## HfTiV<sub>2</sub>N<sub>4</sub> in P2/m, No. 10, +1% biaxial strain in the (001) plane
DFT-PBEsol results
unit-cell edge length a: 5.179 Å
b lattice parameter: 3.035 Å
c-axis length: 5.166 Å
volumetric mass density: 8.367 g/cm^3
average nearest-neighbour interatomic distance: 2.097 Å
shortest V–X distance (X in the first shell): 2.071 Å

## GaS, isolated sheet, +1.5% uniaxial strain in its plane, at right angles to a shortest lattice vector
DFT-PBEsol results
ionization potential: 6.21 eV

## BaSrTi<sub>2</sub>O<sub>6</sub> in P4/mmm, No. 123, +2.4% biaxial strain in the (110) plane
rigid-ion Morse (force field) results
strain energy: 9.336 meV atom⁻¹
mean in-plane stress σ<sub>∥</sub> (positive = tensile): 4.852 GPa

## In<sub>2</sub>Ga<sub>3</sub>B<sub>3</sub>N<sub>8</sub> in Pm, No. 6
DFT (LDA) results
computed band-gap energy: 0.57 eV